We ran r²SCAN+rVV10//rev-vdW-DF2 on the reaction Ir(EtCp)(cod)* → Ir(cyclo[CCH2CH2CHCHCH2CH2CH])(EtCp)* + H* on Ir(100) (cod: 1,5-cyclooctadiene) (remark: this method puts whole depositions too far uphill; an adsorbate's ring lies on the surface, and has nearly left its metal) and found that its reaction energy (each species adsorbed separately) is -3.99 eV.

We ran rev-vdW-DF2 on the bond scission of adsorbed CH3O that gives CH3* and O* on rhodium (100) (remark: not checked against measurements) and found that its reaction energy (each species adsorbed separately) is -0.17 eV.

When the etch step (*O)3Si(CF3) + HF(g) + H2O(g) → (*O)3SiF + CHF3(g) + H2O(g) (HF replacing CF3, with H2O as the proton's relay) on α-cristobalite SiO2 cut along the (101) plane and hydroxylated to 4.9 Q³ Si–OH groups per nm² (supercell cross-section 1.63 nm²) is calculated with HSE06-D3(BJ)//r²SCAN+rVV10 (remark: not checked against measurements), the reaction energy (from the separated reactants to the separated products) is -1.80 eV.

We ran rev-vdW-DF2 on the step MoCl4* + SiH3* → MoCl3* + SiH3Cl* on the Mo/Si-terminated (110) facet of tetragonal MoSi2 (remark: this method puts whole depositions too far uphill) and found that its reaction energy (each species adsorbed separately) is 0.50 eV.